Relaxed structures from a DFT study of C on Si's site near the interface of nitrided SiO2 on the polar faces of 4H-SiC

They can include metastable forms and reference structures, such as a clean host or a free molecule. Learned potentials proposed many of the starting structures, and made any amorphous part.

A periodic cell (C167H6N26O124Si243, charge +1, net moment 1 μB), relaxed in HSE06:
566
Lattice="10.6704 11.089 0 -11.524 11.089 0 -0.4669 -0.38 26.8402" pbc="T T T"
C -3.534 11.788 0.562
C 7.563 11.788 0.556
C 3.289 7.293 0.708
C 0.206 7.945 0.695
C -9.492 13.15 0.729
C 1.605 13.148 0.734
C 2.863 18.379 0.701
C -0.222 19.032 0.692
C -0.966 2.939 0.817
C -4.759 6.517 0.764
C -1.393 14.027 0.823
C -5.186 17.606 0.769
C 1.216 5.06 0.884
N -2.722 8.786 0.914
N 8.373 8.785 0.911
N -5.689 9.565 0.892
N 5.405 9.566 0.896
N -0.552 10.969 0.925
N 10.545 10.968 0.917
N -6.515 12.466 0.949
C 0.788 16.146 0.887
N -1.849 5.823 1.033
N -8.645 10.248 0.961
N 2.451 10.249 0.968
N 4.58 12.465 0.951
N -4.428 14.696 0.999
N 6.669 14.696 0.996
N -7.328 15.374 0.999
N 3.768 15.372 1
N -2.276 16.911 1.036
Si -6.07 7.853 1.3
Si 5.026 7.854 1.304
Si 1.992 8.55 1.349
Si -1.05 9.287 1.315
Si -3.992 10.007 1.274
Si 7.103 10.007 1.272
Si -1.793 12.222 1.329
Si 9.302 12.222 1.319
Si 1.566 19.636 1.341
Si -1.479 20.374 1.308
Si 0.767 3.334 1.437
Si -2.321 4.136 1.449
Si 2.947 5.518 1.443
Si -3.051 7.076 1.421
Si -6.956 10.757 1.379
Si 4.139 10.758 1.385
Si -9.946 11.412 1.369
Si 1.151 11.413 1.38
Si -4.84 12.991 1.369
Si 6.256 12.99 1.366
Si -7.762 13.679 1.378
Si 3.334 13.677 1.385
Si 0.34 14.419 1.445
Si 2.52 16.605 1.443
Si -3.478 18.164 1.423
Si -0.161 6.25 1.483
Si -2.748 15.224 1.454
Si -5.681 15.867 1.457
Si 5.416 15.866 1.454
Si -0.588 17.337 1.484
C -6.105 7.773 3.215
C 4.992 7.773 3.218
C 1.991 8.497 3.246
C -0.972 9.238 3.227
C -3.969 10.029 3.203
C 7.128 10.029 3.2
C -1.841 12.222 3.233
C 9.254 12.222 3.222
C 1.566 19.584 3.237
C -1.401 20.326 3.219
C 0.746 3.336 3.303
C -2.266 4.088 3.316
C 2.882 5.565 3.311
C -0.121 6.288 3.334
C -3.12 7.057 3.295
C -6.954 10.732 3.263
C 4.141 10.733 3.27
C -9.946 11.467 3.259
C 1.151 11.468 3.269
C -4.814 12.945 3.261
C 6.283 12.945 3.257
C -7.81 13.682 3.272
C 3.286 13.68 3.279
C 0.32 14.422 3.312
C -2.694 15.176 3.321
C -5.669 15.918 3.322
C 5.429 15.918 3.319
C 2.455 16.654 3.311
C -0.548 17.376 3.336
C -3.548 18.146 3.297
Si 8.836 10.486 3.849
Si 0.296 1.607 3.878
Si 2.453 3.83 3.919
Si -0.551 4.562 3.929
Si -3.542 5.33 3.932
Si 4.582 6.064 3.919
Si 1.59 6.788 3.919
Si -1.409 7.539 3.917
Si -4.4 8.299 3.871
Si 6.697 8.299 3.872
Si -7.389 9.005 3.869
Si 3.707 9.006 3.877
Si 0.721 9.739 3.886
Si -2.26 10.486 3.859
Si -5.248 11.229 3.889
Si 5.849 11.229 3.89
Si -8.234 11.96 3.889
Si 2.859 11.959 3.906
Si -0.128 12.693 3.898
Si -3.118 13.441 3.904
Si 7.979 13.441 3.896
Si -6.098 14.179 3.91
Si 5 14.178 3.91
Si 2.027 14.919 3.926
Si -0.977 15.649 3.935
Si -3.969 16.418 3.937
Si 4.156 17.153 3.917
Si 1.163 17.875 3.917
Si -1.837 18.626 3.914
Si 0.293 20.823 3.868
C 0.295 1.61 5.767
C 2.446 3.834 5.805
C -0.55 4.569 5.81
C -3.542 5.326 5.811
C 4.578 6.064 5.806
C 1.586 6.79 5.809
C -1.412 7.536 5.803
C -4.406 8.284 5.78
C 6.692 8.283 5.781
C -7.39 9.005 5.779
C 3.709 9.004 5.783
C 0.724 9.736 5.783
C -2.265 10.479 5.766
C 8.835 10.48 5.758
C -5.251 11.227 5.792
C 5.848 11.227 5.791
C -8.232 11.964 5.78
C 2.862 11.963 5.799
C -0.129 12.696 5.79
C -3.115 13.44 5.796
C 7.984 13.44 5.79
C -6.096 14.182 5.803
C 5.006 14.183 5.799
C 2.02 14.926 5.81
C -0.977 15.658 5.814
C -3.97 16.415 5.818
C 4.152 17.155 5.804
C 1.159 17.882 5.808
C -1.839 18.626 5.802
C 0.297 20.821 5.763
Si -9.945 11.46 6.344
Si 0.733 3.334 6.396
Si -2.267 4.085 6.405
Si 2.874 5.564 6.419
Si -0.129 6.304 6.413
Si -3.121 7.051 6.421
Si -6.105 7.785 6.421
Si 4.992 7.785 6.423
Si 2.006 8.514 6.426
Si -0.982 9.257 6.416
Si -3.972 9.998 6.412
Si 7.126 9.999 6.407
Si -6.958 10.73 6.404
Si 4.14 10.729 6.417
Si 1.154 11.459 6.403
Si -1.836 12.197 6.399
Si 9.261 12.199 6.381
Si -4.819 12.949 6.421
Si 6.279 12.948 6.42
Si -7.8 13.688 6.407
Si 3.301 13.69 6.416
Si 0.309 14.424 6.414
Si -2.693 15.173 6.412
Si -5.676 15.914 6.43
Si 5.424 15.914 6.425
Si 2.449 16.655 6.421
Si -0.557 17.393 6.412
Si -3.549 18.141 6.425
Si 1.578 19.604 6.413
Si -1.408 20.347 6.4
C -9.943 11.456 8.21
C -1.403 1.105 8.27
C 0.732 3.331 8.29
C -2.273 4.091 8.278
C -5.252 4.826 8.313
C 2.875 5.558 8.299
C -0.133 6.304 8.291
C -3.121 7.047 8.314
C -6.111 7.784 8.315
C 4.991 7.778 8.314
C -9.098 8.521 8.324
C 2.005 8.51 8.323
C -0.982 9.259 8.31
C -3.982 9.997 8.309
C 7.13 9.996 8.303
C -6.967 10.733 8.314
C 4.141 10.727 8.314
C 1.158 11.453 8.282
C -1.837 12.192 8.278
C -4.823 12.952 8.312
C 6.285 12.95 8.311
C -7.802 13.687 8.302
C 3.309 13.696 8.295
C 0.31 14.427 8.296
C -2.699 15.178 8.284
C -5.684 15.908 8.322
C 2.449 16.661 8.302
C -0.562 17.4 8.29
C -3.543 18.138 8.321
C -1.402 20.353 8.306
Si -9.506 13.153 8.828
Si -1.013 2.843 8.855
Si -3.97 3.596 8.933
Si 1.163 5.089 8.889
Si -1.834 5.808 8.929
Si -4.83 6.551 8.945
Si 0.291 8.02 8.948
Si -2.692 8.774 8.94
Si 8.415 8.779 8.941
Si 5.422 9.495 8.947
Si -8.684 10.253 8.89
Si -11.625 10.99 8.866
Si -0.543 10.982 8.934
Si -3.54 11.719 8.936
Si 7.566 11.715 8.932
Si -6.526 12.457 8.942
Si 4.574 12.456 8.938
Si 1.611 13.166 8.887
Si -1.432 13.926 8.866
Si -4.394 14.682 8.939
Si 3.716 15.422 8.95
Si 0.736 16.186 8.89
Si -2.258 16.893 8.934
Si -5.255 17.636 8.947
Si -0.138 19.107 8.949
Si -7.813 7.291 8.96
Si 3.286 7.277 8.957
Si -5.689 9.499 8.952
Si 2.431 10.234 8.954
Si -7.39 15.411 8.954
C -1.023 2.842 10.704
C 1.627 13.154 10.746
C -1.438 13.923 10.713
C 0.738 16.201 10.749
C -3.961 3.603 10.825
C 1.167 5.047 10.752
C -1.832 5.804 10.827
C -4.836 6.559 10.841
C -2.703 8.787 10.832
C 5.428 9.484 10.846
C -0.532 10.986 10.836
C -11.391 11.059 10.835
C -3.539 11.724 10.831
C 7.622 11.715 10.829
C -6.526 12.458 10.838
C 4.584 12.457 10.832
C -9.547 12.909 10.752
C -4.387 14.685 10.831
C -2.251 16.89 10.834
C -5.249 17.63 10.841
C -3.065 19.902 10.836
C -7.845 7.329 10.868
C 3.278 7.254 10.862
C 0.279 8.002 10.853
C -5.745 9.51 10.856
C 2.43 10.224 10.863
C -8.855 10.405 10.877
C -7.415 15.366 10.864
C 3.714 15.438 10.857
C -0.152 19.096 10.856
C -9.934 11.472 10.958
Si 0.715 3.258 11.137
Si 0.31 14.422 11.138
Si -1.315 1.161 11.435
Si -2.241 4.073 11.43
Si -3.116 7.054 11.432
Si -1.812 12.229 11.431
Si -4.817 12.965 11.446
Si 6.298 12.962 11.435
Si -2.657 15.151 11.437
Si -3.52 18.146 11.435
Si -5.237 4.831 11.478
Si 2.837 5.522 11.492
Si -0.122 6.258 11.479
Si 4.986 7.749 11.493
Si -6.129 7.768 11.501
Si -9.167 8.549 11.499
Si 1.984 8.489 11.482
Si -0.985 9.275 11.468
Si -4.004 10.011 11.455
Si 7.137 10.004 11.456
Si 4.148 10.727 11.459
Si -7.017 10.778 11.48
Si 1.168 11.481 11.5
Si -7.843 13.615 11.485
Si 3.285 13.697 11.459
Si -5.671 15.895 11.478
Si 2.406 16.655 11.491
Si -0.55 17.357 11.492
Si -1.337 20.393 11.482
C 0.767 3.271 12.866
C 0.309 14.418 12.861
C -1.35 1.168 13.327
C -2.186 4.049 13.339
C -3.101 7.061 13.294
C -3.997 10.012 13.338
C 7.116 10.012 13.338
C 4.142 10.713 13.346
C -1.793 12.257 13.325
C -4.838 12.973 13.313
C 6.266 12.974 13.3
C -3.523 18.151 13.296
C -5.189 4.835 13.389
C 2.822 5.496 13.423
C -0.125 6.246 13.422
C -6.138 7.728 13.419
C 4.969 7.72 13.411
C -9.147 8.509 13.383
C 1.968 8.481 13.364
C -0.984 9.308 13.372
C -6.994 10.724 13.377
C -7.847 13.678 13.398
C 3.266 13.705 13.364
C -2.62 15.137 13.352
C -5.624 15.917 13.385
C 2.396 16.599 13.424
C -0.557 17.34 13.44
C -1.396 20.414 13.393
C 1.169 11.505 13.484
Si -2.685 2.357 13.908
Si 2.215 3.738 13.89
Si -0.366 4.387 13.864
Si -3.428 5.333 13.916
Si -1.419 7.581 13.947
Si -7.427 8.982 13.945
Si 3.683 8.983 13.922
Si -2.29 10.55 13.931
Si 8.806 10.557 13.945
Si 5.832 11.253 13.941
Si -0.064 12.927 13.882
Si -3.108 13.443 13.924
Si 1.786 14.826 13.876
Si -0.798 15.467 13.894
Si -3.862 16.419 13.914
Si 0.34 1.845 13.972
Si -4.401 8.265 13.967
Si 6.699 8.266 13.965
Si -5.268 11.255 13.954
C -9.962 11.526 13.999
Si 2.912 11.98 13.998
Si -6.094 14.216 13.996
Si 4.999 14.219 13.985
Si -1.846 18.67 13.958
Si -6.545 5.962 14.055
Si 4.55 5.96 14.052
Si 1.566 6.732 14.078
Si 0.719 9.742 14.059
Si -8.174 11.987 14.13
Si 1.133 17.816 14.089
Si -10.394 9.721 14.162
C 0.714 3.366 15.178
C 0.313 14.384 15.173
H -4.383 8.261 15.447
H 6.715 8.263 15.444
O -2.692 2.192 15.544
O -3.122 5.451 15.524
O 3.483 8.943 15.541
O -3.58 16.538 15.526
O -7.631 8.919 15.565
O -2.516 10.727 15.567
O 8.557 10.748 15.575
O 3.22 12.063 15.618
O -3.101 13.271 15.561
O 4.546 5.67 15.688
N -1.583 7.777 15.657
N -5.18 11.505 15.693
N 5.88 11.51 15.679
O -7.801 12.081 15.725
N 4.954 14.196 15.744
O 4.123 16.761 15.691
N -2.021 18.849 15.671
N 0.737 9.429 15.801
N -6.103 14.212 15.754
N 1.63 6.798 15.852
N 1.199 17.847 15.869
N 0.303 20.45 15.88
Si -3.557 11.834 16.191
Si 7.5 11.854 16.183
H 0.678 3.363 16.264
Si -8.964 8.385 16.323
Si 2.129 8.441 16.28
Si -6.376 12.585 16.336
Si 4.633 12.561 16.286
H 0.298 14.352 16.26
Si -2.098 6.323 16.424
Si -2.538 17.387 16.424
O -0.73 5.451 16.697
Si -0.616 8.782 16.689
Si -6.5 15.594 16.736
Si 4.592 15.584 16.731
O -1.171 16.502 16.679
Si -1.06 19.816 16.74
Si 0.615 6.265 17.177
Si 0.174 17.301 17.186
O -4.962 5.176 17.698
O -2.869 6.775 17.737
O 0.035 7.692 17.712
O -5.403 16.282 17.716
O -0.419 18.714 17.749
O -8.496 8.357 17.841
O 2.586 8.433 17.804
O -1.309 9.701 17.821
O -3.573 11.941 17.768
O 7.493 11.978 17.758
O -7.591 15.012 17.828
O 3.505 15.02 17.834
O -3.287 17.838 17.75
O 4.478 12.609 17.899
O -6.501 12.655 17.95
O -1.766 20.743 17.856
Si -4.208 6.345 18.517
Si -4.636 17.443 18.532
O 1.162 5.666 18.603
O 0.721 16.702 18.613
O -5.125 7.667 18.692
O 5.987 7.689 18.691
O 0.325 0.619 18.79
O -0.155 11.754 18.836
Si -7.489 13.68 18.763
Si 3.569 13.674 18.75
O -8.949 13.019 18.923
O 2.085 13.077 18.946
Si -1.079 10.471 19.22
Si -1.495 21.562 19.22
Si 2.473 8.864 19.341
O -5.069 10.327 19.303
O 6.06 10.347 19.308
Si -3.895 11.453 19.268
Si 7.211 11.492 19.264
Si -8.615 8.81 19.372
O -9.006 10.375 19.374
O 2.065 10.426 19.358
Si -9.765 11.794 19.544
Si 1.292 11.834 19.563
Si -5.549 8.826 19.74
Si 5.55 8.854 19.73
O -2.526 10.806 19.782
O 8.605 10.897 19.775
O -3.64 5.802 19.919
O -4.08 16.899 19.938
Si 0.692 6.383 20.026
O -7.136 8.742 19.999
O 3.959 8.798 19.957
Si 0.254 17.433 20.032
O -0.943 6.212 20.122
O 1.444 7.841 20.076
O -4.104 12.795 20.136
O 6.982 12.834 20.127
O -1.381 17.279 20.129
O 1.007 18.89 20.096
O -6.917 13.912 20.244
O 4.184 13.873 20.221
O -0.365 9.823 20.562
O -0.8 20.914 20.569
Si -2.282 5.516 20.751
O -2.6 14.957 20.84
Si -2.718 16.584 20.755
O -2.168 3.889 20.866
O -4.852 8.458 21.14
O 6.217 8.471 21.141
O -10.081 11.955 21.137
O 1.003 11.962 21.164
Si -3.187 2.713 21.334
Si -3.602 13.777 21.333
O 1.2 5.676 21.396
O 0.76 16.724 21.402
Si 4.696 13.701 21.741
Si -10.877 10.702 21.824
Si 0.22 10.69 21.828
Si -6.393 13.706 21.755
O -4.967 14.462 21.893
O 6.111 14.48 21.884
O -2.528 6.13 22.215
O -3.477 10.415 22.173
O 7.644 10.404 22.153
O -6.09 12.165 22.168
O 5.019 12.168 22.17
O -2.955 17.174 22.23
O -2.473 1.837 22.495
Si -4.476 9.204 22.504
Si 6.63 9.207 22.499
O -2.874 12.919 22.499
O -0.555 0.101 22.761
O -9.834 9.939 22.801
O 1.27 9.929 22.8
O -0.986 11.151 22.772
O -7.516 14.214 22.779
O 3.561 14.207 22.756
Si 1.3 5.782 23
Si -2.541 11.418 23.009
Si 8.553 11.427 22.995
Si 0.864 16.855 23.005
O -5.77 9.812 23.247
O 5.355 9.823 23.265
O 7.353 8.141 23.425
O -3.757 8.152 23.449
O 1.845 4.369 23.528
Si -3.361 6.603 23.493
O 2.347 6.918 23.464
Si -6.232 11.323 23.542
Si 4.871 11.329 23.546
O 1.413 15.451 23.55
Si -3.79 17.678 23.493
O 1.908 17.999 23.456
O -4.69 5.701 23.687
O -5.128 16.79 23.691
O -0.085 6.113 23.753
O -0.521 17.193 23.754
O -7.788 11.302 23.894
O 3.313 11.299 23.883
Si 3.191 3.67 24.047
Si 2.766 14.747 24.041
Si -9.059 10.364 24.164
Si 2.042 10.364 24.162
O -2.886 11.106 24.577
O 8.2 11.11 24.561
O -6.517 7.313 24.683
O 4.586 7.324 24.701
O 4.19 4.695 24.797
Si -5.802 5.864 24.835
Si 5.292 5.87 24.845
O -2.449 6.534 24.805
Si -8.111 7.52 24.793
Si 2.991 7.528 24.803
O -5.369 11.945 24.785
O 5.721 11.962 24.792
O 3.779 15.767 24.782
O -2.883 17.619 24.81
O -8.546 9.05 24.926
O 2.558 9.058 24.935
Si -0.965 6.05 25.107
O -10.006 11.231 25.137
O 1.093 11.231 25.133
O -8.876 13.638 25.079
O 2.23 13.628 25.08
Si -1.399 17.133 25.109
O -0.046 2.17 25.232
O -0.47 13.258 25.237
O -2.816 2.365 25.367
O -3.244 13.45 25.372
O -1.114 4.474 25.491
Si -3.911 11.949 25.521
Si 7.184 11.955 25.515
O -1.547 15.558 25.496
Si 1.431 1.661 25.691
Si 1.007 12.748 25.694
Si -1.357 2.915 25.84
Si -1.785 13.999 25.845
O 2.54 6.721 26.145
O -0.296 7.14 26.144
O 2.118 17.802 26.139
O -0.724 18.224 26.142
O -4.991 5.879 26.226
O -5.415 16.964 26.232
H 0.79 4.69 26.635
H 0.36 15.772 26.638
